Calculated properties

| Formula | Space group | Case | Method | Remark | Result |
|---|---|---|---|---|---|
| ruthenium aluminide | Pm3̄m | Li solute, rich limits from the elemental reference phases or the onset of spontaneous vacancy formation, neglecting secondary compound phases | optB86b-vdW on r2SCAN geometries | the same calculation in r2SCAN missed its lab check; this route is in doubt | equilibrium activation energy for diffusion by the Ru vacancy mechanism, relative to its most stable site (Ru-rich limit) 3.70 eV; activation energy for Al-vacancy-mediated diffusion at equilibrium under Ru-rich conditions, referenced to the most stable site 5.93 eV; activation energy for Ru-vacancy-mediated diffusion at equilibrium under Al-rich conditions, referenced to the most stable site 2.45 eV; equilibrium activation energy for diffusion by the Al vacancy mechanism, relative to its most stable site (Al-rich limit) 9.70 eV |
| RuTi | Pm-3m | dissolved W, rich limits set by the pure elements or spontaneous vacancies, ignoring other compounds | optB86b-vdW on r2SCAN geometries | the same calculation in r2SCAN missed its lab check; this route is in doubt | equilibrium activation energy for diffusion by the Ru vacancy mechanism, relative to its most stable site (Ru-rich limit) 7.83 eV; activation energy for Ru-vacancy-mediated diffusion at equilibrium under Ti-rich conditions, referenced to the most stable site 5.33 eV |